Calculated properties

| crystal | system | theory | remark | result |
|---|---|---|---|---|
| t-ZrO₂ (100) slab in vacuum (P42/nmc, 8 cation layers) | hkl in the 3.6 × 3.6 × 5.2 Å cell setting, 3 HCl/37 Å² adsorbed on each face | LDA on r2SCAN+rVV10 geometries | not checked against measurements; some molecules are loosely bound and turn easily; sensitive to the arrangement of H | absolute vacuum-level difference between the two surfaces 0.00 eV |
| a free-standing (11-20) film of 10 cation layers cut from wurtzite (P63mc) ZnO | with 2 H2O taken up on each face per 29 Å² cell | r2SCAN+rVV10 | not checked against measurements; sensitive to the arrangement of H | absolute vacuum-level difference between the two surfaces 0.03 eV; Δ(E_vac − E_VBM) relative to the bare film (bulk VBM, mean of the two faces) -0.57 eV |
| free-standing (110) slab of monoclinic (P21/c) Hf₀.₅Zr₀.₅O₂ with 8 cation layers | 38 Å² in-plane cell with alternate Hf and Zr layers, 1 O removed and 1 NH substituted at each of the two surfaces | r2SCAN+rVV10 | not checked against measurements; sensitive to the arrangement of H | absolute vacuum-level difference between the two surfaces 0.05 eV; Δ(E_vac − E_VBM) relative to the bare film (bulk VBM, mean of the two faces) -0.27 eV |
| free-standing (1̄01) slab of monoclinic (P21/c) HfO₂ with 8 cation layers | with 4 adsorbed H₂O per face in a 35 Å² surface unit cell | PBEsol on r2SCAN+rVV10 geometries | not checked against measurements; some molecules are loosely bound and turn easily; sensitive to the arrangement of H | absolute vacuum-level difference between the two surfaces 0.00 eV |
| 6-cation-layer CeO₂(100) slab (fluorite, Fm-3m) in vacuum | with 4 adsorbed H₂O per face in a 29 Å² surface unit cell | r2SCAN+rVV10 | not checked against measurements; some molecules are loosely bound and turn easily; sensitive to the arrangement of H | absolute vacuum-level difference between the two surfaces 0.00 eV; Δ(E_vac − E_VBM) relative to the bare film (bulk VBM, mean of the two faces) -0.26 eV |
| freestanding (101̄0)-oriented α-Al₂O₃ (corundum structure, R3̄c) film 12 cation layers thick | hkl in the 4.8 × 4.8 × 13.0 Å cell setting, 9 H₂O/62 Å² adsorbed on each face | PBEsol on r2SCAN+rVV10 geometries | not checked against measurements; some molecules are loosely bound and turn easily; sensitive to the arrangement of H | absolute vacuum-level difference between the two surfaces 0.01 eV |
| free-standing (112)-oriented anatase TiO₂ film (I41/amd, 6 cation layers thick) | with 2 adsorbed H₂O per face in a 29 Å² surface unit cell | HSE06 on r2SCAN+rVV10 geometries | not checked against measurements; sensitive to the arrangement of H | absolute vacuum-level difference between the two surfaces 0.01 eV; Δ(E_vac − E_VBM) relative to the bare film (bulk VBM, mean of the two faces) -1.64 eV |
| unsupported MgO(110) film (NaCl structure, Fm-3m, 10 cation layers) | 2 by 2 cell, each surface having taken up 2 NH₃ for every 50 Å² | LDA on r2SCAN+rVV10 geometries | not checked against measurements; sensitive to the arrangement of H | absolute vacuum-level difference between the two surfaces 0.01 eV |
| free-standing α-PbO₂-type (Pbcn) SnO₂(100) slab with 6 cation layers | hkl in the 4.7 × 5.7 × 5.2 Å cell setting, 2 HF/30 Å² adsorbed on each face | PBEsol on r2SCAN+rVV10 geometries | not checked against measurements; sensitive to the arrangement of H | absolute vacuum-level difference between the two surfaces 0.00 eV |